DFT results

ZnCrO2 [Cmmm] by HSE06 → calculated Eg 1.78 eV
NpSi2 [C2/c], +2.4% uniaxial strain along [010] by PBEsol → volume per atom 17.9 Å^3/atom
chalcopyrite cadmium germanium arsenide [I-42d], -0.75% (110) biaxial strain by PBEsol → energy relative to the unstrained structure 1.069 meV/atom, average of the two in-plane principal stresses (tension taken as positive) -0.863 GPa
MoMnIr6 [P-6m2] by r2SCAN+rVV10 (remark: not the ground state) → total magnetic moment per atom 0.36 μ_B/atom
La2PdAuAg4 [P1], P1 site ordering, fraction of unlike pairs = 33% by PBEsol → calculated Eg 0.00 eV
Hf4MoSi3 [I4/mcm] by r2SCAN → density of states within about 0.4 eV of the Fermi energy 0.486 states/eV per atom
violet tungsten oxide [P2/m], -0.75% (001) biaxial strain by HSE12 → calculated Eg 0.00 eV
WSe3O12 [C2] by r2SCAN → volume per atom 9.7 Å^3/atom
Ni2CuAl3 [P3m1] by EAM (force field) (remark: doubtful: it relaxed to a cell whose proportions differ from the given one's by over 8%) → lowest ω_opt(Γ) (< 0 if imaginary) 49.38 cm-1
In3Al2As2Sb3 [R3m] by PET-OMAD-S (machine-learned potential) → bulk modulus B 47 GPa
YCo2Si2 [I4/mmm] by PBEsol → volume per atom 14.3 Å^3/atom
ordered Sn0.5Ge3.5C [I-4m2], +0.75% [100] uniaxial strain by PBEsol → volume per atom 19.0 Å^3/atom
HfRh5 [Cmmm], -1% biaxial strain in the (001) plane by HSE06 → density of states within about 0.2 eV of the Fermi energy 0.698 states/eV per atom, energy relative to the unstrained structure 3.764 meV/atom, average of the two in-plane principal stresses (tension taken as positive) -4.240 GPa
lanthanum manganite [P4/mbm] by r2SCAN → total magnetic moment per atom 0.80 μ_B/atom
ordered Ta0.625Nb0.375 [Im-3m] by PBEsol → bulk modulus B 199 GPa
lanthanum lutetium oxide [P3m1] by PBEsol → average electron effective mass 1.07 m_e
CaRhSe3 [Cmcm], +2% biaxial strain in the (001) plane, other dimensions held by MACE-MPA-0 (machine-learned potential) → energy relative to the unstrained structure 7.071 meV/atom, average of the two in-plane principal stresses (tension taken as positive) 2.533 GPa
PF3 [Ama2] by evGW0@PBEsol → calculated minimum direct band gap 10.68 eV, median ħω of optical transitions 17.54 eV
TiAlBr6 [R-3] by r2SCAN+D3(BJ) → volume per atom 25.4 Å^3/atom
In6P4AsSb [P3m1] by PET-MAD-S 1.6 (machine-learned potential) → volume per atom 27.5 Å^3/atom
Cs6H4ClF [C2/m] by PET-MAD-S 1.6 (machine-learned potential) → volume per atom 33.0 Å^3/atom
La2As4O8BrCl [I4/mmm] by PBEsol → E_form -1.75 eV/atom
Ti2TaVGe2 [Immm] by SG4 → volume per atom 15.6 Å^3/atom
Ag3CuS2 [I41/a], +1.6% biaxial strain in the (001) plane by r2SCAN (remark: doubtful) → direction-averaged hole mass mh (harmonic mean) 0.715 m_e